Calculated properties

HSE06-D3(BJ)//r2SCAN+rVV10 predicts that the reaction Al* + 3 F* + 2 HI(g) → Al vacancy + AlFI2(g) + 2 HF(g) at a top Al atom (originally bonded to 3 O and 3 F) on fluorinated α-Al₂O₃ (0001) surface with an F coverage of 15.3 nm⁻² (1.37 nm^2 surface supercell) (remark: r2SCAN+rVV10 missed its lab check on which materials etch) has an overall ΔE per removed atom of 5.01 eV.

r2SCAN+rVV10 predicts that the etch reaction HfF4(s) + 4 HCl(g) → HfCl4(g) + 4 HF(g) of bulk solid HfF₄ (C2/c) has an overall ΔE per removed atom of 3.49 eV.

HSE06-D3(BJ)//r2SCAN+rVV10 predicts that the reaction Al* + 3 F* + 3 HCl(g) → Al vacancy + AlCl3(g) + 3 HF(g) at a top Al atom (originally bonded to 5 F) on α-AlF3(01-12) at its fivefold site (1.92 nm² cell) (remark: r2SCAN+rVV10 missed its lab check on which materials etch) has an overall ΔE per removed atom of 5.70 eV.